- non-crystalline HfO2 carrying 6.7 OH per nm² of surface, surface Hf atom (bonded to 6 O, and to Cl of the adsorbate; 3.3 Å below the adsorbate-free surface's top heavy atom) beside intact adsorbed GaCl3, coverage = 0.84/nm2: HSE06 ΔSCF on r²SCAN+rVV10 geometries (remark: its lab check passed, but had no case like this; one small patch, and a learned potential made the glass; a bond of the surface opens; less sure for a transition metal in a compound) ΔE_B(Hf 4f7/2) relative to the substrate line 0.32 eV